First-principles data

At the GGA-PBEsol level, Li2MnBr4 (Amm2) shows a net spin moment of the cell of 20 μB and a largest spin moment on one atom of 4.480 μB.
According to r²SCAN, CaPtCuGa2 (I-4m2) has a volume of 18.2 Å³ per atom.